Calculations on the aqueous half-reaction [MoOF4(H2O)]⁻ + H⁺ + e⁻ ⇌ [MoF4(OH)(H2O)]⁻ with ωB97M-V/SMD//B3LYP-D4 with 12 explicit outer waters (remark: the method's mean absolute error on like measurements is 0.19 V) yield a standard-state reduction potential referenced to SHE of -0.21 V.
With ωB97M-V/SMD//B3LYP-D4 with no outer waters and a literature proton hydration energy, we obtain for the aqueous half-reaction [SnF3(OH)(H2O)2] + 2 e⁻ ⇌ [SnF3(OH)]²⁻ + 2 H2O (remark: this method missed its lab check; the method's mean absolute error on like measurements is 0.49 V) a standard-state reduction potential referenced to SHE of -0.20 V.
With ωB97M-V/C-PCM//B3LYP-D4 with no outer waters and a literature proton hydration energy, we obtain for the aqueous half-reaction [Cu(NCS)(H2O)5]⁺ + e⁻ ⇌ [Cu(NCS)(H2O)3] + 2 H2O (ligand, in any protonation state: thiocyanate) (remark: the same calculation in ωB97M-V/SMD missed its lab check) a standard-state reduction potential referenced to SHE of 0.87 V.
Calculations on the aqueous half-reaction [SnF4(OH)2]²⁻ + 2 H⁺ + 2 e⁻ ⇌ [SnF4]²⁻ + 2 H2O with LC-ωPBE-D3(BJ)/SMD//B3LYP-D4 with no outer waters (remark: the same calculation in ωB97M-V/SMD missed its lab check; the method's mean absolute error on like measurements is 0.44 V) yield a standard-state reduction potential referenced to SHE of -0.15 V.
With ωB97M-V/SMD//B3LYP-D4 with no outer waters and a literature proton hydration energy, we obtain for the half-reaction [Fe(C₂O₄)(H₂O)₄]⁺(aq) + e⁻ → [Fe(C₂O₄)(H₂O)₄](aq) (ligand, in any protonation state: oxalate) (remark: this method missed its lab check; the method's mean absolute error on like measurements is 0.49 V) a standard-state reduction potential referenced to SHE of 1.22 V.
With PBE0-D3(BJ)/SMD//B3LYP-D4 with 12 explicit outer waters, we obtain for the 2H⁺/2e⁻ reduction of [Ge(OH)₅]⁻ to [Ge(OH)₃]⁻ and 2 H₂O in water (remark: the method's mean absolute error on like measurements is 0.19 V) a standard-state reduction potential referenced to SHE of -0.19 V.
Calculations on the aqueous half-reaction [Fe(NH3)3(H2O)3]³⁺ + e⁻ ⇌ [Fe(NH3)3(H2O)3]²⁺ with ωB97M-V/SMD//B3LYP-D4 with no outer waters and a literature proton hydration energy (remark: this method missed its lab check; the method's mean absolute error on like measurements is 0.49 V) yield a standard-state reduction potential referenced to SHE of 1.52 V.
With ωB97M-V/SMD//B3LYP-D4 with no outer waters and a literature proton hydration energy, we obtain for the aqueous half-reaction [Mn(NH3)6]³⁺ + e⁻ ⇌ [Mn(NH3)6]²⁺ (remark: this method missed its lab check; the method's mean absolute error on like measurements is 0.49 V) a standard-state reduction potential referenced to SHE of 1.22 V.